DFT results

With r²SCAN, we obtain for the Mn 2p core level of MnCu3 (Pm-3m) (reference: ferromagnetic MnP, in space group 62) a binding energy below the Fermi energy of 638.90 eV, a XPS chemical shift of 0.20 eV, a core-level binding energy shift due to initial-state effects of -0.28 eV and a final-state contribution to the CLS of 0.49 eV. With r²SCAN, we obtain for clinopyroxene MgGeO₃ (C2/c) an average on-site IFC (Mg) of 168 N/m, an average on-site IFC (Ge) of 584 N/m and an average on-site IFC (O) of 274 N/m. With r²SCAN+U and HSE06, we obtain for Ni₂V₂O₇ (P2₁/c) a high-frequency dielectric constant ε_∞ of 4.45, an ionic contribution to the dielectric constant of 3.94, a refractive index (RI) of 2.11, a birefringence of 0.124, an electronic zero-frequency reflectivity R(0) of 0.127 and an electronic polarisability of 16.0 Å³ per formula unit. With HSE06+SOC, we obtain for electrons in the conduction band of pyrite-type PbO₂ (Pa3̄) (remark: Its coefficient falls faster with doping than any band allows, so the sums have failed) a thermopower at 600 K for a doping level of 1e+18 cm⁻³ of -21 μV K⁻¹, a thermopower at 600 K for a doping level of 1e+19 cm⁻³ of -28 μV K⁻¹ and a thermopower at 600 K for a doping level of 1e+20 cm⁻³ of -41 μV K⁻¹. With r²SCAN, we obtain for Ba₃TiSn₂O₉ (P3̄m1) a lattice vibrational free energy at 50 K of 56 meV per atom, a lattice vibrational free energy at 100 K of 54 meV per atom, a lattice vibrational free energy at 200 K of 43 meV per atom, a lattice vibrational free energy at 298 K of 23 meV per atom, a lattice vibrational free energy at 600 K of -74 meV per atom and a lattice vibrational free energy at 1000 K of -260 meV per atom. With HSE06+SOC, we obtain for electrons in CdO (P63mc) a peak relaxation-time-normalized power factor at 300 K of 1.6 ×10¹⁰ W/(m K² s), a peak relaxation-time-normalized power factor at 600 K of 4.3 ×10¹⁰ W/(m K² s) and a peak relaxation-time-normalized power factor at 900 K of 7.9 ×10¹⁰ W/(m K² s). Calculations on LiSbS₂ (C2/c) with HSE06+SOC yield a thermoelectric power of the undoped crystal at 600 K with density-of-states scattering of 652 μV K⁻¹ and a thermoelectric power of the undoped crystal at 900 K with density-of-states scattering of 422 μV K⁻¹. Calculations on Ba₃In₂O₅Se (P4/mmm) with HSE06+SOC yield a relaxation-time-normalized electrical conductivity of the undoped crystal parallel to the a axis at 900 K of 0.0019 ×10¹⁸ per Ω m s and an undoped electrical conductivity over relaxation time along the c axis at 900 K of 0.0016 ×10¹⁸ per Ω m s. Calculations on Ba₂SrBi₂ (Cmc2₁) with r²SCAN+rVV10 yield a lattice vibrational free energy at 50 K of 11 meV per atom, a lattice vibrational free energy at 100 K of 0.0 meV per atom, a lattice vibrational free energy at 200 K of -38 meV per atom, a lattice vibrational free energy at 298 K of -88 meV per atom, a lattice vibrational free energy at 600 K of -287 meV per atom and a lattice vibrational free energy at 1000 K of -610 meV per atom. With r²SCAN, we obtain for Li₄Al₃Ge₃O₁₂Cl (P4̄3n) a maximum thickness-shear electromechanical coupling coefficient k² of 2.2 %, a largest thin-film piezoelectric coefficient e_31,f of 0.21 C/m2 and a largest energy harvesting figure of merit e_31,f²/ε of 0.89 GPa. Calculations on electrons in the conduction band of Zn₃Al₂Te₆ (R3) with r²SCAN+SOC yield a thermopower at 300 K for a doping level of 1e+18 cm⁻³ of -626 μV K⁻¹, a thermopower at 300 K for a doping level of 1e+19 cm⁻³ of -430 μV K⁻¹, a thermopower at 300 K for a doping level of 1e+20 cm⁻³ of -243 μV K⁻¹ and a thermopower at 300 K for a doping level of 1e+21 cm⁻³ of -81 μV K⁻¹. Calculations on the N 1s XPS peak of Ti₃SiN₄ (Pm3̄m) (reference: TiN, in space group 225) with r²SCAN yield a binding energy below the Fermi energy of 397.49 eV, a XPS chemical shift of 0.32 eV, a core-level binding energy shift due to initial-state effects of 0.34 eV and a final-state contribution to the CLS of -0.03 eV.